Task: estimate the r²SCAN result for ScHf2Rh5 (space group Pbam, #55).
Answer: mean imaginary dielectric constant ε₂ due to interband transitions at wavelengths of 800 to 2500 nm 36

Q: What does r²SCAN give for YAu3Al3 (space group P2_1/m, #11)?
A: The mean imaginary dielectric constant ε₂ due to interband transitions at wavelengths of 800 to 2500 nm is 40.

Task: estimate the r²SCAN result for MgNbB4 (space group Immm, #71).
Answer: mean imaginary dielectric constant ε₂ due to interband transitions at wavelengths of 800 to 2500 nm 15

Q: What does r²SCAN give for SrIrZn3 (space group P4/nmm)?
A: The mean imaginary dielectric constant ε₂ due to interband transitions at wavelengths of 800 to 2500 nm is 10.

Q: What does r²SCAN give for eta2-CuAl (space group C2/m)?
A: The mean imaginary dielectric constant ε₂ due to interband transitions at wavelengths of 800 to 2500 nm is 20.

Task: estimate the r²SCAN result for Ba2Mg4SnGe3 (space group P-4m2, #115).
Answer: mean imaginary dielectric constant ε₂ due to interband transitions at wavelengths of 800 to 2500 nm 7.5

Q: What does r²SCAN give for HfZrTa2Si2 (space group I4mm, #107)?
A: The mean imaginary dielectric constant ε₂ due to interband transitions at wavelengths of 800 to 2500 nm is 31.

Task: estimate the r²SCAN result for YScCo2Ge2 (space group P-3m1).
Answer: mean imaginary dielectric constant ε₂ due to interband transitions at wavelengths of 800 to 2500 nm 19

Q: What does r²SCAN give for EuSi (space group Cmcm, #63)?
A: The mean imaginary dielectric constant ε₂ due to interband transitions at wavelengths of 800 to 2500 nm is 14.

Q: What does r²SCAN give for Rh2TaGa (space group I4/mmm)?
A: The mean imaginary dielectric constant ε₂ due to interband transitions at wavelengths of 800 to 2500 nm is 27.

Task: estimate the r2SCAN+rVV10 result for GaBi (space group P4/nmm).
Answer: mean imaginary dielectric constant ε₂ due to interband transitions at wavelengths of 800 to 2500 nm 26

Task: estimate the r²SCAN result for Pd7AgSe2 (space group I4/mmm, #139).
Answer: mean imaginary dielectric constant ε₂ due to interband transitions at wavelengths of 800 to 2500 nm 44

Task: estimate the r²SCAN result for Sc2CuAg (space group P4/mmm).
Answer: mean imaginary dielectric constant ε₂ due to interband transitions at wavelengths of 800 to 2500 nm 24

Task: estimate the r²SCAN result for ScPd5 (space group Cmmm).
Answer: mean imaginary dielectric constant ε₂ due to interband transitions at wavelengths of 800 to 2500 nm 38

Q: What does r²SCAN give for La2Zn4Ga3Ge (space group P-4m2)?
A: The mean imaginary dielectric constant ε₂ due to interband transitions at wavelengths of 800 to 2500 nm is 39.

Q: What does r²SCAN give for HfCoNiCu (space group Pmmm, #47)?
A: The mean imaginary dielectric constant ε₂ due to interband transitions at wavelengths of 800 to 2500 nm is 27.

Q: What does r²SCAN give for Ba2AgGa3Al4 (space group P-4m2, #115)?
A: The mean imaginary dielectric constant ε₂ due to interband transitions at wavelengths of 800 to 2500 nm is 29.

Q: What does r²SCAN give for Ir3Ga (space group Imm2, #44)?
A: The mean imaginary dielectric constant ε₂ due to interband transitions at wavelengths of 800 to 2500 nm is 43.

Task: estimate the r²SCAN result for Zr2Cu2Ga (space group P4/mbm).
Answer: mean imaginary dielectric constant ε₂ due to interband transitions at wavelengths of 800 to 2500 nm 40

Q: What does r²SCAN give for Pd2Pt2Cu5 (space group P-1, #2)?
A: The mean imaginary dielectric constant ε₂ due to interband transitions at wavelengths of 800 to 2500 nm is 44.

Task: estimate the r²SCAN result for HfNiRhIr (space group Pmmm, #47).
Answer: mean imaginary dielectric constant ε₂ due to interband transitions at wavelengths of 800 to 2500 nm 37

Task: estimate the r²SCAN result for La2Au3Al4Sn (space group P-4m2, #115).
Answer: mean imaginary dielectric constant ε₂ due to interband transitions at wavelengths of 800 to 2500 nm 27

Task: estimate the r²SCAN result for Zr3CTe3 (space group P2_1/m, #11).
Answer: mean imaginary dielectric constant ε₂ due to interband transitions at wavelengths of 800 to 2500 nm 15

Task: estimate the r²SCAN result for Sc2Ir5GeB2 (space group P4/mbm).
Answer: mean imaginary dielectric constant ε₂ due to interband transitions at wavelengths of 800 to 2500 nm 20